Calculated properties

1. Nb1 Pd2 Si2 W1 (P21/m, monoclinic): DFT-HSE06 (remark: doubtful: it includes the strain energy of another functional's geometry) enthalpy of formation -0.56 eV per atom
2. Cd1 P2 Pb1 (I-42d, tetragonal): MS-PBEl enthalpy of formation 0.12 eV per atom
3. Cs2LaBiSe4 (P2/m): DFT-HSE06 enthalpy of formation -1.42 eV per atom
4. Cl6 K1 Na1 Pu1 (Cm, monoclinic): PET-OMat-S (machine-learned potential) enthalpy of formation -2.02 eV per atom
5. La3 Ni1 Pt2 Sn3 (P-62m, hexagonal): DFT-r2SCAN enthalpy of formation -1.02 eV per atom
6. Ge1 Si2 Ti2 V1 (Cmmm, orthorhombic): optPBE-vdW (remark: doubtful: it includes the strain energy of another functional's geometry) enthalpy of formation -0.35 eV per atom
7. Ba1 Ir1 P2 Rh1 (I-4m2, tetragonal): r2SCAN+SOC (remark: doubtful: it includes the strain energy of another functional's geometry) enthalpy of formation -1.04 eV per atom
8. Ag2 Au3 Mg2 Pd5 (C2/m, monoclinic): SevenNet-l3i5 (machine-learned potential) enthalpy of formation -0.36 eV per atom
9. potassium hexachloroniobate(IV) (K2NbCl6) (P-3m1, trigonal): MACE-MPA-0 (machine-learned potential) enthalpy of formation -1.71 eV per atom; vs measured: K2NbCl6 (Fm-3m): formation enthalpy = -1594 kJ/mol
10. Zr4AsS5 (C2/m): r2SCAN+D3(BJ)-ATM (remark: doubtful: it includes the strain energy of another functional's geometry) enthalpy of formation -1.76 eV per atom
11. Mg1 Ni4 Sc5 (P4/mmm, tetragonal): BEEF-vdW (remark: doubtful: it includes the strain energy of another functional's geometry) enthalpy of formation -0.42 eV per atom
12. Bi1 Sb1 Sn1 Te4 (P2/m, monoclinic): LAK (remark: doubtful: it includes the strain energy of another functional's geometry) enthalpy of formation -0.10 eV per atom